Calculated properties

| Compound | Space group | Case | Theory | Remark | Result |
|---|---|---|---|---|---|
| α-Al$_2$O$_3$ | - | Zr substitutional on Al paired with a Hf substitutional on Al, charge -2, atom: Zr with 6 O at 2.13 to 2.26 Å, 1 Hf at 2.52 Å and 1 Al at 2.70 Å, part of the defect | HSE06 ΔSCF on r²SCAN geometries | such values missed their lab check, which had only other elements | Zr 3d XPS chemical shift vs. Zr on the Al site (q = +1) -6.82 eV |
| HfZrO4 | Pc | La on Hf's site next to a vacancy of O, polar orthorhombic phase, Hf and Zr in alternate (001) planes, charge -3, on the O site with 2 Hf at 2.04 to 2.13 Å and 1 Zr at 2.17 Å, atom: Zr with 6 O at 2.07 to 2.58 Å, 2.0 Å from the defect | PBEsol ΔSCF on r²SCAN geometries | such values missed their lab check, which had only other elements; less sure, as charge may have moved towards the hole | E$_B$(Zr 3d) − E$_B$(Zr 3d, perfect crystal) -2.17 eV |
| monoclinic HfO$_2$ | - | Zr substitutional on Hf paired with a Ca substitutional on Hf, charge -2, atom: Zr with 7 O at 1.96 to 2.30 Å, part of the defect | r²SCAN ΔSCF | such values missed their lab check, which had only other elements | Zr 3d XPS chemical shift vs. Zr on the Hf site (q = 0) -0.59 eV; initial-state contribution to the Zr 3d core-level shift relative to substitutional Zr on the Hf site in charge state 0 -0.61 eV; final-state contribution to the Zr 3d core-level shift relative to Zr on the Hf site in charge state 0 0.02 eV |
| hexagonal La2O3 | P-3m1 | Al on La's site next to Zr on La's site, charge -1, atom: Zr with 5 O at 2.06 to 2.38 Å and 1 Al at 3.17 Å, part of the defect | r²SCAN ΔSCF | such values missed their lab check, which had only other elements | Zr 3d XPS chemical shift vs. Zr on the La site (q = +1) -1.85 eV; initial-state contribution to the Zr 3d core-level shift relative to substitutional Zr on the La site in charge state +1 -1.11 eV; final-state contribution to the Zr 3d core-level shift relative to Zr on the La site in charge state +1 -0.74 eV |
| monoclinic ZrO$_2$ | - | O vacancy paired with a Nb substitutional on Zr, charge +1, on the O site with 3 Zr at 2.05 to 2.16 Å, atom: Zr with 6 O at 2.03 to 2.27 Å, 2.1 Å from the defect | HSE06 ΔSCF on r²SCAN geometries | such values missed their lab check, which had only other elements | E$_B$(Zr 3d) − E$_B$(Zr 3d, perfect crystal) -0.60 eV |